First-principles data

[PBEsol] AlHg7 (No. 225): volume per atom = 22.2 Å3/atom
[r²SCAN] V2Mo2C3 (No. 160), at 16 GPa: calculated band gap = 0.00 eV
[r2SCAN+rVV10] Zn2Sn2TeSSe2 (No. 156), at 6 GPa: volume per atom = 24.0 Å3/atom
[B3PW91] Be3PbS3Se (No. 25): calculated lowest direct bandgap = 2.145 eV
[PBEsol] Hf3Mn2Pd (P4/mmm), +2% biaxial strain in the (110) plane: calculated band gap = 0.00 eV
[r²SCAN] Pd4RhSc5 (No. 123): cell length a = 3.281 Å, c-axis length = 16.42 Å, density = 7.080 g cm⁻³, mean distance to the closest neighbouring atom = 2.836 Å, minimum first-shell distance around Rh = 2.810 Å, maximum first-shell bond length around rhodium = 2.810 Å
[LDA] Al3Ir2Nb (No. 123): volume per atom = 14.1 Å3/atom
[r²SCAN] KPH (P1), +3% uniaxial strain along [100], other dimensions held (remark: doubtful: this method may have relaxed the cell to another structure than the given one): electron band mass = 0.52 mₑ
[HISS+SOC] Ti6Ga2S (Fm-3m) (remark: doubtful: the gap is so narrow that the bands may be crossed or inverted): calculated band gap = 0.03 eV
[HSE06] Cu2Sr2O5 (No. 55), -3% uniaxial strain along [001], other dimensions held: strain-induced change in total energy = 9.988 meV atom⁻¹, stress along the uniaxial loading direction (positive for tension) = -9.034 GPa
[r²SCAN] Al6N4PAs (No. 156): B0 = 138 GPa
[MACE-MPA-0 (machine-learned potential)] YZrSbO6 (P-31m): Voigt–Reuss–Hill shear modulus = 54.38 GPa, Young's modulus E in the Hill approximation = 140.6 GPa, highest Gamma-point phonon wavenumber of the calculated cell = 674.9 cm⁻¹, energy per atom referenced to the P312 atomic arrangement = 27.01 meV atom⁻¹, ν_VRH = 0.292, polycrystalline longitudinal sound velocity = 5.956 km/s
[MACE-MPA-0 (machine-learned potential)] IrB (No. 63): volume per atom = 11.3 Å3/atom
[r²SCAN] AlScYLaO6 (No. 146), -1.5% uniaxial strain along [11-20] (remark: doubtful): directional harmonic mean hole mass ⟨1/mh*⟩⁻¹ = 1.837 mₑ
[r2SCAN+rVV10] Au3Ta (No. 59): volume per atom = 17.0 Å3/atom
[PBEsol] Cr2MnSiSe6 (No. 146), +1% biaxial strain in the (0001) plane: calculated band gap = 0.00 eV